First-principles data

- scheelite NbLuO4 (I4_1/a): r²SCAN direction-averaged hole mass m_h (harmonic mean) 2.060 m_0
- antiferroelectric ZrPbO3: rev-vdW-DF2 (remark: doubtful) direction-averaged hole mass m_h (harmonic mean) 0.652 m_0
- ramsdellite TiO2 (Pnma), uniaxially strained by +3% along [010], zero transverse strain: GGA-PBEsol direction-averaged hole mass m_h (harmonic mean) 1.579 m_0, strain energy E_s 10.52 meV/atom, uniaxial tensile stress (negative in compression) 9.585 GPa; vs measured: unstrained TiO2 (anatase, I41/amd): hole mass = 0.8 m_e
- Sn2ZrO4 (P42/mbc): r2SCAN+D3(BJ)-ATM (remark: doubtful) direction-averaged hole mass m_h (harmonic mean) 1.572 m_0
- MnC18N5H16O4 (P-1), +1.5% uniaxial strain along [001]: r2SCAN+SOC (remark: doubtful) direction-averaged hole mass m_h (harmonic mean) 1.427 m_0
- CdSiP2 chalcopyrite, uniaxially strained by -2.4% along [110], zero transverse strain: vdW-DF-cx direction-averaged hole mass m_h (harmonic mean) 0.282 m_0; vs measured: unstrained CdSiP2 (chalcopyrite, I-42d): hole mass = 0.7 m_e
- WSc6O12 (R-3), at a pressure of 4.5 GPa: AK13 direction-averaged hole mass m_h (harmonic mean) 1.420 m_0
- ScGeNO2 (Imma), constrained to the ScTiNO2 lattice: GGA-PBEsol direction-averaged hole mass m_h (harmonic mean) 0.632 m_0, median optical transition energy 5.359 eV
- Bi2Se2S (R3m): LDA (remark: doubtful: the gap is so narrow that the bands may be inverted) direction-averaged hole mass m_h (harmonic mean) 0.268 m_0
- VLiSe2 (R3m), (0001)-plane biaxial strain: +1.5%, cell clamped out of plane: GGA-PBEsol direction-averaged hole mass m_h (harmonic mean) 1.222 m_0, strain energy E_s 4.397 meV/atom, direction-averaged in-plane stress σ_ip (positive for tension) 2.784 GPa
- Hf2Sn3S4Se6 (P3m1), -1.5% biaxial strain in the (0001) plane: r2SCAN+rVV10 direction-averaged hole mass m_h (harmonic mean) 0.282 m_0
- cubic perovskite CaRbH3, (001)-plane biaxial strain: +2.4%, cell clamped out of plane: AK13 (remark: doubtful) direction-averaged hole mass m_h (harmonic mean) 2.645 m_0
- SrS3 (Aea2), ε_biax = +2.4% in the (001) plane: GLLB-SC direction-averaged hole mass m_h (harmonic mean) 0.874 m_0
- α-N (Pa-3): r2SCAN+D3(BJ) (remark: doubtful) direction-averaged hole mass m_h (harmonic mean) 8.187 m_0
- Ba4SbTe2I (I4/mmm): r²SCAN direction-averaged hole mass m_h (harmonic mean) 0.439 m_0, Voigt–Reuss–Hill shear modulus 15.95 GPa, Young's modulus (Voigt–Reuss–Hill average) 40.05 GPa, C11 69.04 GPa, C12 8.24 GPa
- K2Se5 (C2/m), at 2 GPa: MGGAC direction-averaged hole mass m_h (harmonic mean) 0.470 m_0
- Ag2ScSbS4 (P2/m): AK13 direction-averaged hole mass m_h (harmonic mean) 0.252 m_0, median optical transition energy 3.580 eV
- ZnPbTe2 (I-42d): r2SCAN+rVV10 direction-averaged hole mass m_h (harmonic mean) 0.566 m_0
- Cd2AuAg3O8 (P-1), ε_biax = -3.6% in the (010) plane: GGA-PBEsol (remark: doubtful) direction-averaged hole mass m_h (harmonic mean) 2.529 m_0
- Zn4SSe3 (Amm2): r²SCAN direction-averaged hole mass m_h (harmonic mean) 0.307 m_0
- C22H14N2 (P21/c), at 4 GPa: LDA direction-averaged hole mass m_h (harmonic mean) 1.651 m_0
- In4ZnP4Se (R3m): GGA-PBEsol direction-averaged hole mass m_h (harmonic mean) 0.143 m_0
- FrCrTe2 (R-3m): MS2 (remark: doubtful) direction-averaged hole mass m_h (harmonic mean) 0.378 m_0
- C10Br8N2 (P21/c), at 1 GPa: optPBE-vdW (remark: doubtful) direction-averaged hole mass m_h (harmonic mean) 3.474 m_0
- GeH2Br2 (C2/m), constrained to the GeH2Cl2 lattice: LDA (remark: doubtful: it relaxed to a cell whose proportions differ from the given one's by over 8%) direction-averaged hole mass m_h (harmonic mean) 0.995 m_0
- ordered PbSe0.5Te0.5 (Cm): r2SCAN+rVV10 direction-averaged hole mass m_h (harmonic mean) 0.195 m_0, median optical transition energy 2.736 eV
- Sr3Mg2Ag2P4 (P-3m1): BLYP direction-averaged hole mass m_h (harmonic mean) 0.147 m_0
- HfFr2Cl6 (P-3m1): r²SCAN (remark: doubtful) direction-averaged hole mass m_h (harmonic mean) 3.266 m_0
- ordered Ga0.2Al0.8P (I-4m2), constrained to the GaAl4As5 lattice: GGA-PBEsol direction-averaged hole mass m_h (harmonic mean) 0.275 m_0, Voigt–Reuss–Hill shear modulus 43.88 GPa, Young's modulus (Voigt–Reuss–Hill average) 102.2 GPa, C11 115.3 GPa, C12 8.49 GPa
- V2Li2Se3S (P3m1): GGA-PBEsol direction-averaged hole mass m_h (harmonic mean) 1.210 m_0, Voigt–Reuss–Hill shear modulus 53.03 GPa, Young's modulus (Voigt–Reuss–Hill average) 128.9 GPa, C11 165.2 GPa, C12 43.61 GPa
- α-cristobalite GeO2 (P41212), -2.4% uniaxial strain along [110]: PBEsol+D3(BJ) direction-averaged hole mass m_h (harmonic mean) 2.437 m_0, strain energy E_s 0.737 meV/atom, uniaxial tensile stress (negative in compression) -0.499 GPa
- HfSn2SSe5 (P3m1), -0.75% uniaxial strain along [1-100]: vdW-DF direction-averaged hole mass m_h (harmonic mean) 0.526 m_0